GGA-PBEsol gives a neutral hydrogen vacancy (VH) (site 2 of 3) in RbHSeO4 (rubidium hydrogen selenate) [P1, No. 1] (42 atoms/cell) a total spin moment ms of the cell of 1 μB and a maximum local spin moment of 0.384 μB.

HSE12s predicts that carbon-site nitrogen (NC) (next to 2 Hf, 1 Mo and 3 Zr) in C4 Hf1 Mo1 Zr2 [P-1, No. 2] (1 of 16 replaced) has a density of states within about 0.4 eV of the Fermi energy of 0.260 states/eV per atom.